First-principles data

H interstitial in an amorphous In-W mixed oxide (In:W = 14:1 by moles of metal), realization no. 2 of the 156-atom cell, electron chemical potential at the CBM, atomic reference ½H2 by DD-PBE0 (remark: a learned potential made the glass; the activation energy is too high, to judge by measurements on In-Ga-Zn oxides) → combined formation (lowest) and long-range migration energy, E_f + E_b, in the +1 charge state 0.21 eV
gas-phase silyl group transfer between ZrF4 and SiH2Cl2 producing Zr(SiHCl2)F3 and HF by PBE0-D3(BJ)//ωB97X-D3(BJ) (remark: not checked against measurements; the saddle lies below the separated products) → activation enthalpy at 298 K relative to the separated reactants on the singlet surface 187.4 kJ/mol
amorphous Ga-Zn oxide (Ga:Zn = 1:1), O atom (bonded to 2 Ga and 1 Zn at 1.77 to 2.14 Å), defect-free, quenched sample 4 by r2SCAN (remark: such values missed their lab check; a learned potential made the glass) → nuclear quadrupole coupling constant C_Q of ¹⁷O -5.01 MHz, electric field gradient asymmetry parameter 0.30
regular O atom near the interface of amorphous Al2O3 on SnO(001), 6.1 Å into the amorphous Al2O3 from interface 2, total charge +1, reaction: O-H → H on another O, sought towards the channel's middle by r2SCAN+rVV10 + harmonic transition-state theory (remark: one path at one site in one model; only H's modes are counted, with one too many at the saddle; no tunnelling; not checked against measurements) → factor by which the forward reaction is faster with hydrogen than with deuterium at 125 °C 1.5, factor by which the forward reaction is faster with hydrogen than with deuterium at 400 °C 1.3, k_H/k_D for the reverse reaction at 125 °C 1.5, k_H/k_D for the reverse reaction at 400 °C 1.3
Au replacing one Si atom near the interface of the Si4O5N2/Si(001) stack after H addition, depth in Si = 3.4 Å, relative to interface 1 by HSE06 (remark: one site in one model; not checked against measurements) → energy required to remove H as a free atom with E_F at the bottom of the Si conduction band 2.25 eV
the gas-phase dissociative ionization e⁻ + Se(NH2)(NEt2) → Se(NH2) + NEt2⁺ (rearranged) + 2 e⁻ by PBE0-D3(BJ)//ωB97X-D3(BJ) (remark: not checked against measurements) → thermochemical threshold at 0 K 7.00 eV
In-Zn-O in the amorphous phase (In:Zn at. ratio 5:1), O atom (bonded to 3 In; to 2 In and 1 Zn without the defect; 3.13 Å from the defect) at interstitial H (charge -1; as H on metal; nearest metals Zn at 1.7 Å, In at 2.2 Å, In at 2.4 Å, Zn at 3.1 Å and In at 3.1 Å) by LAK on r2SCAN geometries (remark: such values missed their lab check; a learned potential made the glass; usually not the lowest form at this charge; includes a lasting rearrangement of the glass) → nuclear quadrupole coupling constant C_Q of ¹⁷O 3.34 MHz
wurtzite beryllia (space group P6_3mc), beryllium divacancy (V_Be–V_Be), lowest-energy configuration for each charge state by HSEsol (remark: not checked against measurements) → trace of the relaxation volume tensor for q = -2, E_F at the VBM 6.3 Å3, charge-state -2 relaxation volume, Fermi level pinned to the conduction band edge -9.6 Å3, slope of defect formation energy vs. (001) biaxial tensile strain, charge state -2, Fermi level at VBM -236 meV/%, strain derivative of the defect formation energy for uniaxial stress along [100] (tensile strain positive), charge state -2, E_F at the VBM, minimum over defect orientations -97 meV/%, maximum strain derivative of the defect formation energy over orientations, uniaxial tension along [100], charge state -2, Fermi level at the VBM -80 meV/%
Ge(100)-(2×1):H with H–Ge–Ge–H dimers, O atom (bonded to 2 Ge of the surface) of reacted RuO4 (split into GeHO3Ru (with GeH from the slab, on Ge) and O (on Ge)), adsorbed at an areal density of 0.78/nm² by HSE06 ΔSCF on r2SCAN+rVV10 geometries (remark: its lab check passed, but had no case like this; other products may be lower) → BE(O 1s) relative to E_vac of the surface prior to adsorption (single-line experimental calibration) 534.27 eV
the reaction Ir(MeCp)(chd)* → Ir(chd)* + (MeCp)* on Ir(211) precovered with 7.7 O per nm², 1.82 nm² cell, chd: 1,3-cyclohexadiene by rev-vdW-DF2 → Ir-C bond length in the transition state (breaking bond) 2.35 angstrom, ν_imag of the transition state (magnitude, slab frozen) 15 cm-1, net charge on the adsorbate at the saddle point (Bader partitioning) 0.50 e, ZPE correction to the forward barrier -0.01 eV
a vacancy of In beside an adatom of H in free-standing monolayer InSe by r2SCAN+rVV10 + SOC (remark: one charge is never the lowest in HSE06 (negative U); such values missed their lab check) → (+/0) charge transition level above the VBM -0.10 eV, (+/0) charge transition level below the CBM 2.14 eV, CTL (+1/0) w.r.t. vacuum -6.34 eV
HfN (hafnium mononitride) (space group Fm-3m), Br diffusing interstitially, resting state: Br_N + kicked-out N, values at the highest TS for 3D diffusion, Br coordination: 4 N + 4 Hf, off-lattice host N by r2SCAN → Bader charge on Br -0.60 e, Bader atomic volume of bromine 15.2 Å3
(0001)-oriented wurtzite Al0.67Sc0.33N between shorted (111)-oriented platinum electrodes, 8 cation planes thick, ordered alloy with zigzag chains of the rarer cation, fcc Pt strained to fit the film, abrupt single-domain model, with Nb in place of the metal of the electrode's first plane at its top interface, polarized toward the top interface, at the interface that the polarization points away from by r2SCAN+rVV10 (remark: not checked against measurements; an electrode reconstructed) → area-normalised count of contacts from film nitrogen to electrode platinum 10.9 per nm², shortest N(film)–Pt(electrode) distance 2.09 angstrom, avg. contact length, film N to electrode Pt 2.12 angstrom, area-normalised count of contacts from film scandium to electrode platinum 14.5 per nm², shortest Sc(film)–Pt(electrode) distance 2.66 angstrom, avg. contact length, film Sc to electrode Pt 3.31 angstrom
InP (indium(III) phosphide), antisite P on the In sublattice complexed with Mg substituting for In (P_In–Mg_In), charge +1, Cs symmetry, local vibrational mode: the 3rd highest of 12 found about its light atoms by r2SCAN (remark: further local modes may be missing) → KE(defect Mg)/KE(mode) 0.36, mode KE fraction on one P at 2.50 Å from defect Mg (higher of 2 values) 0.19, lesser of the fractional contributions to the mode kinetic energy from the 2 P neighbours 2.50 Å away from the Mg of the defect 0.19, KE(defect P)/KE(mode) 0.11, kinetic-energy fraction of the mode carried by the higher-contributing of 2 P atoms 2.27 Å from the defect's P 0.02, fraction of the mode's kinetic energy on a P atom 2.27 Å from the defect P (smaller fraction of 2 such atoms) 0.02
CO2* → CO* + O* over Rh(211) with a CO precoverage of 9.4 per nm², simulation cell of 1.07 nm² in the surface plane by RPBE//rev-vdW-DF2 (remark: the reactant is unbound in this method, so this means little) → activation energy (E_a) relative to the adsorbed reactant state 2.31 eV
orthorhombic tritantalum pentanitride, Au substituting for Ta (Au_Ta), 8f position, CN = 6 (N), average neighbour distance 2.09 Å by G0W0@r2SCAN + r2SCAN relaxation energies (remark: spin-orbit coupling matters here, and is left out; less sure for a partly filled d or f shell; not converged with the cell's size; not checked against measurements) → (0/2-) charge transition level above the VBM 1.09 eV, (2-/4-) charge transition level above the VBM 1.35 eV
wurtzite AlN with Mg on 25% of the cation sites and Hf on 25% of the cation sites, with the dopants filling whole columns along c, stress-free, Al24Mg12Hf12N48 cell by r2SCAN+rVV10 → mean Z* of N normal to the c axis -2.66 e, mean Born dynamical charge of N along [0001] or [001] (c axis) -2.98 e
amorphous In-Ga-Zn oxide (In:Ga:Zn = 1:4:1), In atom (bonded to 5 O at 2.06 to 2.26 Å), defect-free, quenched sample 5 by HSE06 on r2SCAN geometries (remark: such values missed their lab check, which had only other elements; a learned potential made the glass) → ¹¹⁵In NQCC (C_Q) 337 MHz
Se-substituted BP (F-43m, P-site dopant fraction 3.12%, dopant concentration 1.3×10²¹ cm⁻³), regularly spaced neutral dopants, constrained to the pristine r2SCAN cell, no SO coupling by LAK on r2SCAN geometries (remark: not checked against measurements) → Fermi level relative to the conduction band minimum in the rigid-band model of the undoped host with the same number of electrons 0.296 eV, rigid-band density of states at the Fermi level of the undoped host at the same electron concentration 6.9e+21 per eV per cm³
α-aluminium oxide, Fe interstitial (Fe_i), q = +1, 3 unpaired e⁻, directional avg., excl. free-carrier scattering by r2SCAN + T-matrix and Boltzmann transport (remark: this method missed its lab check on dopants that give free carriers; the defect's scattering is probably a little low; leaves out scattering by the defect's spin or reorientation) → lattice thermal conductivity at 300 K for a defect concentration of 1 × 10¹⁷ cm⁻³ 39.5 W/mK, lattice thermal conductivity κ_L (300 K, 1e18 defects/cm³) 39.3 W/mK, phononic thermal conductivity at 300 K with 1 × 10¹⁹ defects per cubic centimetre 37.5 W/mK, lattice thermal conductivity κ_L (300 K, 1e20 defects/cm³) 28.1 W/mK, κ_ph (T = 300 K, n_def = 1 × 10²¹ cm⁻³) 13.4 W/mK
zircon (ZrSiO4), H interstitial complexed with La substituting for Zr (H_i–La_Zr), charge +2, spin 1, about C1 symmetry, nucleus: Zr with 8 O at 2.05 to 2.31 Å, 8.31 Å from the atom with the most spin by PBEsol on HSE06 geometries (remark: the defect's images may have set the spin's place; the isotropic part is numerically unsure by about 3 MHz; the isotropic part lacks core polarization) → isotropic component of the ⁹¹Zr hyperfine tensor 3.65 MHz
GaN (gallium(III) nitride), Fe substituting for Ga complexed with Ca substituting for Ga (Fe_Ga–Ca_Ga), charge -1, spin 5/2, about Cs symmetry, nucleus: Ga with 4 N at 1.94 to 1.96 Å, 3.19 Å from the atom with the most spin, mean of 2 alike by PBEsol on HSE06 geometries → e²qQ/h for ⁶⁹Ga -2.57 MHz, atomic spin population (Voronoi partitioning) 0.014 electrons
ring-opening step cyclo[CCCHCHCH]* → CHCHCCCH* on Co/Si-terminated CoSi2(110) by rev-vdW-DF2 (remark: this method missed its lab check; the surface itself rearranges; the barrier may be far too high, as the path may not begin at the reactant's lowest pose) → activation energy (E_a) relative to the adsorbed reactant state 1.93 eV
single Ta adatom on 1L h-BN by transition-state theory on PBEsol with r2SCAN+rVV10's prefactor (remark: the same calculation in r2SCAN+rVV10 missed its lab check on barriers; functionals disagree on its spin) → single-path hopping rate in the most favorable direction at 25 °C 5.4e+06 s⁻¹, single-path hopping rate in the most favorable direction at 100 °C 5.3e+07 s⁻¹, single-path hopping rate in the most favorable direction at 250 °C 7.3e+08 s⁻¹, single-path hopping rate in the most favorable direction at 400 °C 3.1e+09 s⁻¹
amorphous In-Ga-Zn oxide (In:Ga:Zn = 2:1:3), Ga atom (neighbours O at 1.80, 1.87 and 1.88 Å; H at 1.61 Å; nearest metal Zn at 2.88 Å; 1.61 Å from the defect) at interstitial H (charge -1; as H on metal; nearest metals Ga at 1.6 Å, In at 2.1 Å, In at 2.9 Å, Zn at 3.4 Å and Ga at 3.7 Å) by r2SCAN ΔSCF (remark: not checked against measurements; a learned potential made the glass; usually not the lowest form at this charge; includes a lasting rearrangement of the glass; without the cell's charged background, about 0.2 eV higher per unit of positive charge) → Ga 2p core-level binding energy shift relative to the Ga average in the defect-free film 0.28 eV
In-Zn-O in the amorphous phase (In:Zn at. ratio 2:1), O atom (bonded to 3 In and 1 Zn; 3.01 Å from the defect) at an O vacancy (charge +2; the missing O was bonded to 3 In and 1 Zn; nearest metals Zn at 2.0 Å, In at 2.4 Å, In at 2.5 Å, In at 2.6 Å and In at 3.3 Å) by HSE06 on r2SCAN geometries (remark: such values missed their lab check; a learned potential made the glass) → nuclear quadrupole coupling constant C_Q of ¹⁷O -3.59 MHz
1L-In2S3 (α-In2Se3 type), at -1% biaxial strain, in a form with sixfold metals and the middle anion off-centre, on the polar form's lattice by r2SCAN+rVV10 (remark: not checked against measurements) → energy relative to the polar phase -54.99 meV per 5-atom cell
CO2(ads) on clean Pd(111), not dissociated, surface concentration 0.95E14 cm-2 by r2SCAN+rVV10 → surface deformation energy 0.00 eV, molecular deformation energy on adsorption 0.00 eV, interaction energy of the deformed adsorbate and surface -0.29 eV, ΔE_c,nl on adsorption (nonlocal dispersion term) -0.17 eV, change in zero-point vibrational energy on adsorption 0.00 eV, highest harmonic vibrational frequency of the adsorbate 2376 cm-1
2H-MoSe2 (P63/mmc) with Os on 4.17% of the Mo sites (6.7×10²⁰ cm⁻³), bulk layered crystal, periodic array of neutral dopants, at the undoped r2SCAN+rVV10 lattice, site symmetry mm2, no spin-orbit coupling by LAK on r2SCAN+rVV10 geometries (remark: not checked against measurements; another form is close in energy, and other methods may prefer it) → energy of the conduction valley at 0.25 of the way from K to H relative to the band edge in the undoped host 0.172 eV, change on doping of the conduction-band valley energy at 0.25 from K to H relative to E_C 0.035 eV, depth of the valence valley at K below the valence band edge in the undoped host 0.315 eV, change in the K-point valence valley depth below the VBM due to doping -0.025 eV
the second transition state in the aqueous cleavage of the Si-Si bond of SiH2F-SiH3 (a cluster model of silicon) by acid hydrolysis with H3O⁺, 3 further explicit waters, etchant at 1 mol/L, associative path; at this point: Si-Si breaks and 2 H transfers by ωB97M-V/SMD//B3LYP-D4 → Wiberg bond index of the Si–Si bond to the leaving group 0.40, IAO-derived charge of the silicon center 1.30 e, net atomic charge of the leaving Si from IAO population analysis -0.08 e
monoclinic hafnium dioxide, Cu interstitial complexed with S substituting for O (Cu_i–S_O), charge 0, spin 1/2, on the O site with 3 Hf at a mean 2.08 Å, about C1 symmetry, nucleus: O with 4 Hf at 2.14 to 2.28 Å, 3.01 Å from the atom with the most spin by HSE06 (remark: this charge is never the stable one) → smallest-magnitude principal value of the ¹⁷O hyperfine tensor -7.26 MHz, ¹⁷O HFC principal value A_ii (second largest in magnitude) -7.45 MHz, ¹⁷O principal hyperfine coupling constant (largest in magnitude) -29.1 MHz, core-polarization contribution to the ¹⁷O isotropic hyperfine coupling constant 5.39 MHz
Ni (nickel) (space group Fm-3m), isolated [100] wire in vacuum, 0.73 nm in diameter,, periodic cell containing 14 atoms by PBEsol → N_broken/N_bulk for bonds no longer than 2.94 Å in the ideal cut 33 %, proportion of under-coordinated atoms in the unrelaxed, as-cut geometry 86 %